compound & space group & case & functional & remark & result \\
\hline
wurtzite AlN & P63mc & Zr on Al's site next to interstitial N, charge +1, spin 1/2, about C1 symmetry, nucleus: N with 1 N at 1.34 Å, 1 Al at 1.79 Å and 1 Zr at 2.06 Å, part of the defect and with the most spin & HSE06 hybrid DFT & - & ¹⁴N isotropic hyperfine coupling constant 22.0 MHz; ¹⁴N dipolar HFCC A$_{dip}$ (A∥ = A$_{iso}$ + 2A_dip) 30.1 MHz; ¹⁴N nuclear quadrupole coupling constant -4.11 MHz; EFG asymmetry parameter η 0.04; integrated spin magnetization in the atom's Voronoi volume 0.577 electrons; spin-up minus spin-down s occupation in the atom's PAW sphere 0.015 electrons \\
bare (001)-oriented monoclinic HfO$_{2}$ surface & - & ordered monolayer of the phosphonic acid C7H9O3P (R-PO(OH)2 → RPO3H* + H*, R = benzyl, H* on a surface anion) & r2SCAN+rVV10 on rev-vdW-DF2 geometries & this kind of calculation missed its lab check; at one density or more, includes a rearrangement of the surface; at one density or more, protons moved, so the layer isn't quite the equation's product & grafting density that minimizes the energy per molecule (candidates 2.53 and 3.79) 2.53 molecules/nm² \\
bare 4H-SiC(11-20) & - & C atom (bonded to 3 H and Si; one of 3 alike) of intact adsorbed SiMe3(NMe2), coverage 0.93 per nm² & r2SCAN ΔSCF on r2SCAN+rVV10 geometries & its lab check passed, but had no case like this; at best metastable, as a reacted form is lower & binding energy E$_{b}$ of the carbon 1s level with respect to the vacuum level of the surface without adsorbates (calibrated to one measured line) 289.95 eV; C 1s CLS relative to the substrate component 2.14 eV; C 1s core-level shift excluding final-state screening, relative to the same line of the substrate 0.50 eV; final-state term of ΔE$_{B}$(C 1s) relative to the substrate peak 1.64 eV \\
orthorhombic titanium disilicide & Cmcm & C49 structure with a < c < b, stretched along [001] under uniaxial stress & r2SCAN meta-GGA & not checked against measurements; in r2SCAN an instability sets in before the peak & engineering tensile strain at peak stress 20 % \\
amorphous oxide of Ga and Zn in the atomic ratio 1:2 & - & Ga atom (bonded to 4 O; 3.87 Å from the defect) at an O vacancy (charge +2; the missing O was bonded to 1 Ga and 2 Zn; nearest metals Zn at 1.9 Å, Ga at 2.2 Å, Zn at 2.6 Å, Ga at 3.2 Å and Ga at 3.9 Å) & r2SCAN meta-GGA & not checked against measurements; a learned potential made the glass; includes a lasting rearrangement of the glass; without the cell's charged background, about 0.2 eV higher per unit of positive charge; with the core hole its sign may differ & Ga 1s binding energy shift in the initial-state approximation, relative to the Ga mean in the pristine film 0.79 eV; initial-state contribution to the Ga 1s binding energy shift, referenced to the same atom with no defect present 0.50 eV \\
rock-salt magnesium oxide & - & Mg-site vacancy next to a Ti dopant on a Mg site (V$_{Mg}$–Ti$_{Mg}$), q = +1, S = 1/2, approximate Cs symmetry & HSE06 hybrid DFT & HSE06, which gave the structure, may spread the hole too far & net unpaired spin on all magnesium atoms combined -0.02 electrons; net unpaired spin on all oxygen atoms combined 1.02 electrons; net unpaired spin on all titanium atoms combined 0.00 electrons \\
amorphous oxide of Ga and Zn in the atomic ratio 1:1 & - & O atom (neighbours Ga at 1.83 Å (which has 4 O), Zn at 1.87 Å (4 O), Zn at 1.91 Å (4 O)), quenched, defect-free, sample ID 3, 1 eV broadening applied, energy calibrant: measured ZnO peak & LAK with a full core hole on r2SCAN geometries & not checked against measurements; a learned potential made the glass & O K-edge XAS peak cross-section (1st of 3 peaks) 1.14 Mb; absolute height of the 2nd of 3 peaks in the oxygen K-edge absorption spectrum 0.59 Mb; O K-edge XANES peak cross-section (peak 3 of 3) 0.40 Mb \\
ZB gallium arsenide & - & Be dopant on a Ga site next to As on the Ga site (Be$_{Ga}$–As$_{Ga}$), charge state -1 & r2SCAN meta-GGA & such values missed their lab check; one k-point can split like atoms by about 0.3 eV & initial-state ΔBE(As 3d) vs. defect-free crystal (single atom at r = 1.4 Å from defect center) -0.23 eV; initial-state ΔBE(As 3d) vs. defect-free crystal (single atom at r = 2.0 Å from defect center) 0.64 eV; As 3d binding-energy shift from the defect-free crystal in the initial-state approximation (average of 2 atoms 3.0 Å from the defect center) -0.45 eV; As 3d binding-energy shift from the defect-free crystal in the initial-state approximation (average of 2 atoms 3.2 Å from the defect center) -0.12 eV; initial-state ΔBE(As 3d) vs. defect-free crystal (single atom at r = 4.1 Å from defect center) -0.47 eV; initial-state ΔBE(As 3d) vs. defect-free crystal (single atom at r = 4.4 Å from defect center) -0.21 eV \\
amorphous oxide of In and Zn in the atomic ratio 1:1 & - & In atom (bonded to 6 O; 3.99 Å from the defect) at interstitial H (charge -1; as a hydroxyl; nearest metals Zn at 2.5 Å, Zn at 2.5 Å, In at 2.6 Å, In at 2.9 Å and In at 3.1 Å) & r2SCAN meta-GGA & not checked against measurements; a learned potential made the glass; it may ionize in a larger cell; metals trap two of the electrons, and in HSE06 such forms are almost never as stable as charge +1; includes a lasting rearrangement of the glass; without the cell's charged background, about 0.2 eV higher per unit of positive charge; with the core hole its sign may differ & In 1s binding energy shift in the initial-state approximation, relative to the In mean in the pristine film 0.10 eV; initial-state contribution to the In 1s binding energy shift, referenced to the same atom with no defect present -0.03 eV \\
cubic scandium trialuminide & Pm$\bar{3}$m & free-standing wire, 0.93 nm across and running along [111],, 28 atoms/cell, cell formula Al$_{21}$Sc$_{7}$, 300 K, I ∥ wire axis & PBEsol on rescaled r2SCAN geometries & not checked against measurements; run without spin, though it may be magnetic & ballistic conductance at -0.1 eV relative to the Fermi level 1.52 G₀ \\
second activated complex formed as water breaks the Si–N bond of Si(NH$_{2}$)$_{2}$F-N(SiH$_{3}$)$_{2}$ (a cluster mimicking silicon nitride) with the help of NH$_{3}$ in an aqueous medium & - & 3 further explicit waters, etchant at 1 mol/L, associative path; at this point: H transfer & ωB97M-V/SMD//B3LYP-D4 & - & Wiberg bond order (WBO) of the silicon–nitrogen bond to the leaving group 0.68; IAO atomic charge at the Si centre 1.78 e; IAO atomic charge on the departing N atom -1.33 e \\
the reaction Al(CH3CH(CH2)CH3)(MeCp)* → Al(MeCp)* + CH3CH(CH2)CH3* on Al-terminated D023-ZrAl3(110) & - & - & harmonic transition-state theory on RPBE//rev-vdW-DF2 & the saddle has no imaginary mode on a rigid slab & log₁₀ of the forward rate constant k$_{f}$ (s⁻¹) at 200 °C 9.5; log₁₀ of the forward rate constant k$_{f}$ (s⁻¹) at 300 °C 9.9; log₁₀ of the forward rate constant k$_{f}$ (s⁻¹) at 400 °C 10.2; log₁₀(k_−1/s⁻¹), reverse step, per site with θ = 1 for each reacting adsorbate, T = 300 °C 5.9 \\
amorphous oxide of In and Ga in the atomic ratio 1:1 & - & O atom (bonded to 1 In and 2 Ga at 1.82 to 2.11 Å) (the higher in coupling of 2 such), pristine structure from quench run 7 & LAK on r2SCAN geometries & such values missed their lab check; a learned potential made the glass & ¹⁷O quadrupole coupling C_Q (eQV_zz/h) 5.23 MHz \\
cubic zinc-blende AlN with 25% of the cations substituted by Zn and 8.33% by Mo & - & cell and ions relaxed to zero stress, single Al$_{32}$Zn$_{12}$Mo$_{4}$N$_{48}$ SQS cell & r2SCAN+rVV10 & - & mean net Bader charge of Al 2.49 e; mean net Bader charge of Zn 1.09 e; mean net Bader charge of Mo 2.26 e; mean net Bader charge of N -2.12 e \\
crystalline Al$_{2}$O$_{3}$ & R-3c & etch reaction 1/2 Al2O3(s) + 3 HCl(g) + en(g) → AlCl3(en)(g) + 1.5 H2O(g) (en = ethylenediamine) & rev-vdW-DF2//r2SCAN+rVV10 & only r2SCAN+rVV10 has a lab check's verdict & overall ΔE per removed atom -0.53 eV \\
CH$_{3}$CH$_{2}$I on the (110) surface of molybdenum precovered with 5.3 bromine atoms per nm² & - & surface cell area 1.12 nm² & rev-vdW-DF2 & - & d$_{min}$(I–Mo), adsorbate I to surface Mo 2.83 Å; d_C–H of the adsorbed species 1.10 Å; internal C-C bond length of the adsorbate 1.51 Å; d_C–I of the adsorbed species 2.29 Å \\
a shorted capacitor of polar (Pca21) Hf0.5Zr0.5O2 (001) between W(110) electrodes & - & 8 cation planes thick, ordered alloy, bcc W strained to fit the film, abrupt single-domain model, polarization counted from cubic fluorite, with Sr in place of all the outermost cations and 1 O removed for each outermost cation at its top interface, polarized away from the top interface & PBEsol on r2SCAN+rVV10 geometries & not checked against measurements & out-of-plane E-field in the film (negative if depolarizing) 5.3 MV/cm \\
hydroxylated α-cristobalite SiO$_{2}$(101) (single silanols, 4.9 OH/nm²) & - & reaction O-Si(NMe2)3* + NH3 → O-Si(NH2)(NMe2)2* + HNMe2 (co-reactant's ligand exchange; following O-H* + Si(NMe2)4 → O-Si(NMe2)3* + HNMe2; the grafted Si is bonded to one O of the surface), 1.63 nm² supercell & r2SCAN+rVV10 & - & vacuum-aligned highest occupied eigenvalue of the initial slab -5.37 eV; position of the initial slab's lowest empty electronic state relative to E$_{vac}$ -0.88 eV; outward dipole change Δμ per cell (TS − initial surface) 0.46 e Å \\
gaseous SiCl2(OH)2 & - & name: dichlorodihydroxysilane & binary-encounter-Bethe (BEB) theory on G0W0 levels//ωB97X-D3(BJ) & this method missed its lab check & peak electron-impact TICS 12.7 Å² \\
HZO & P$\bar{1}$ & Pd dopant on a Zr site (Pd$_{Zr}$), chemically ordered alloy, elemental reservoirs (Δμ$_{i}$ = 0 for all species) & r2SCAN with HSE06 band edges & not checked against measurements & defect formation energy with E$_{F}$ halfway between the VBM and CBM 10.63 eV; lowest-formation-energy charge state at midgap -2 e \\
amorphous InGaZnO4 of low density (5.53 g/cm³) & - & O atom (neighbours In at 2.11 Å (which has 6 O), In at 2.16 Å (6 O), In at 2.17 Å (6 O), In at 2.21 Å (6 O)), defect-free, quenched sample 6, 1 eV broadening, energy scale calibrated to ZnO's measured peak & r2SCAN with half a core hole & not checked against measurements; a learned potential made the glass & O K-edge XAS peak cross-section (1st of 2 peaks) 1.03 Mb; absolute height of the 2nd of 2 peaks in the oxygen K-edge absorption spectrum 1.01 Mb \\
clean Pd(111) & - & surface Pd atom (bonded to 9 Pd, and to C of the adsorbate; 0.2 Å above the adsorbate-free surface's top heavy atom; one of 2 alike) beside reacted AlEt3 (split into C2H5Al (on Pd) and 2 × C2H5 (on Pd)), at a coverage of 0.95/nm² & r2SCAN ΔSCF on r2SCAN+rVV10 geometries & its lab check passed, but had no case like this; other products may be lower & Pd 3d5/2 core-level binding energy (CLBE, Fermi-level reference, aligned to one measured peak) 335.94 eV; Pd 3d5/2 CLS relative to the substrate component 0.85 eV; Pd 3d5/2 core-level shift excluding final-state screening, relative to the same line of the substrate 0.31 eV; final-state term of ΔE$_{B}$(Pd 3d5/2) relative to the substrate peak 0.54 eV \\
luzonite Ga$_{3}$AlAs$_{4}$ & P$\bar{4}$3m & Si dopant on an As site (Si$_{As}$), ordered phase of the alloy & HSE06 hybrid DFT & - & nearest-neighbour Si–Ga distance, charge state 0 2.39 Å; silicon displacement from the lattice site in the 0 charge state 0.07 Å \\
amorphous InGaZnO_x (In/Ga/Zn molar ratio 3/1/2) & - & O atom (neighbours Ga at 1.86 Å (which has 4 O), Ga at 1.89 Å (4 O), Ga at 1.98 Å (3 O); 3.29 Å from the defect) at an O vacancy (charge 0; the missing O was bonded to 2 In, 1 Ga and 1 Zn; nearest metals In at 1.7 Å, Ga at 1.8 Å, In at 2.7 Å, Zn at 2.7 Å and Ga at 3.6 Å) & r2SCAN meta-GGA & such values missed their lab check; a learned potential made the glass & ¹⁷O quadrupole coupling C_Q (eQV_zz/h) 4.72 MHz; EFG asymmetry parameter η 0.47 \\
hexagonal cadmium sulfide & P6$_{3}$mc & B4 structure, fully relaxed (pure) shear in the (10$\bar{1}$0)[$\bar{1}$2$\bar{1}$0] system & r2SCAN meta-GGA & not checked against measurements & critical engineering shear strain at the stress peak 26.3 % \\
splitting of surface-bound N$_{2}$H$_{4}$ into 2 surface-bound NH$_{2}$ fragments on rhodium(211) with a pre-existing chlorine coverage of 5.6 atoms per nm² & - & surface cell area 1.07 nm² & RPBE//rev-vdW-DF2 & not checked against measurements & reaction energy E$_{rxn}$, non-interacting separate adsorbates -0.49 eV \\
clean GaN(10$\bar{1}$0) & - & surface Ga atom (bonded to 3 N, and to C of the adsorbate; 0.2 Å above the adsorbate-free surface's top heavy atom) beside reacted AlMe2Cl (split into CH3AlCl (on Ga and N) and CH3 (on Ga)), at a coverage of 1.01/nm² & r2SCAN ΔSCF on r2SCAN+rVV10 geometries & its lab check passed, but had no case like this; other products may be lower & Ga 2p3/2 CLS relative to the substrate component 0.03 eV; Ga 2p3/2 core-level shift excluding final-state screening, relative to the same line of the substrate -0.10 eV; final-state term of ΔE$_{B}$(Ga 2p3/2) relative to the substrate peak 0.13 eV \\
a Ga vacancy near the interface of Al2O3 on As-terminated In0.5Ga0.5As(001) & - & 8.3 Å into the In0.5Ga0.5As from interface 1, the upper As-terminated (001) face of In0.5Ga0.5As against Al2O3, at a site bonded to 4 As & HSE06 hybrid DFT & one site in one model; one charge is only metastable; the defect moves or rebonds away from this site; not converged with the cell's size; this method missed its lab check & +1/0 trap level above the In$_{0.5}$Ga$_{0.5}$As valence band edge 0.88 eV; E$_{CBM}$(In$_{0.5}$Ga$_{0.5}$As) − ε(+1/0) -0.36 eV; Fermi level above the amorphous Al$_{2}$O$_{3}$ VBM at which charge states +1 and 0 have equal formation energy 4.94 eV; energy from the +1/0 transition level up to the amorphous Al$_{2}$O$_{3}$ CBM 0.50 eV; +1/-3 trap level above the In$_{0.5}$Ga$_{0.5}$As valence band edge 0.57 eV; E$_{CBM}$(In$_{0.5}$Ga$_{0.5}$As) − ε(+1/-3) -0.05 eV \\
an O vacancy near the interface of amorphous La2O3 on amorphous SiO2 & - & 4.1 Å into the amorphous La2O3 from interface 1, at a site bonded to 4 La & HSE06 hybrid DFT & one site in one model; the glass itself may hold the carrier; a lower electronic state wasn't relaxed; not converged with the cell's size; this method missed its lab check & Fermi level above the amorphous La$_{2}$O$_{3}$ VBM at which charge states +1 and 0 have equal formation energy 4.08 eV; energy from the +1/0 transition level up to the amorphous La$_{2}$O$_{3}$ CBM 0.64 eV; Fermi level above the amorphous SiO$_{2}$ VBM at which charge states +1 and 0 have equal formation energy 6.21 eV; energy from the +1/0 transition level up to the amorphous SiO$_{2}$ CBM 1.27 eV \\
rutile germanium dioxide & - & vanadium dopant on a Ge site, charge -1, spin 1, about D2h symmetry, nucleus: O with 3 Ge at 1.87 to 1.92 Å, 3.94 Å from the atom with the most spin, mean of 8 alike & DD-PBE0 on HSE06 geometries & - & a$_{iso}$(¹⁷O) -0.49 MHz; ¹⁷O dipolar hyperfine coupling T (A∥ = a$_{iso}$ + 2T) -0.18 MHz; electric quadrupole interaction constant eQV_zz/h of O-17 7.96 MHz; integrated spin magnetization in the atom's Voronoi volume 0.001 electrons \\
m-zirconia & - & Mg dopant on a Zr site next to a Cl dopant on an O site (Mg$_{Zr}$–Cl$_{O}$), +3 charge state, on the oxygen site with 3 zirconium neighbors between 2.05 and 2.16 Å & r2SCAN meta-GGA & such values missed their lab check & initial-state ΔBE(O 1s) vs. defect-free crystal (single atom at r = 1.3 Å from defect center) 3.31 eV; initial-state ΔBE(O 1s) vs. defect-free crystal (single atom at r = 1.7 Å from defect center) 3.20 eV; initial-state ΔBE(O 1s) vs. defect-free crystal (single atom at r = 2.4 Å from defect center) 0.42 eV; initial-state O 1s BE shift vs. pristine bulk (one atom at 2.7 Å from the defect center, lower-valued of 2 distinct environments there) 0.09 eV; initial-state O 1s core-level binding energy shift relative to the pristine crystal for an atom 2.7 Å from the defect center (higher value of 2 inequivalent site types at that distance) 0.18 eV; initial-state ΔBE(O 1s) vs. defect-free crystal (single atom at r = 2.8 Å from defect center) 0.03 eV \\
zircon-type ZrSiO$_{4}$ & - & O-site vacancy (V$_{O}$), overall spin moment 0 μB when the defect charge is +2, 1 μB when it is +1 & HSE06 hybrid DFT & one charge is never the lowest (negative U); other motions may carry the capture; one vibration describes it poorly; such barriers missed their lab check, and real ones can be far lower & Marcus barrier for electron capture in charge state +2 0.03 eV \\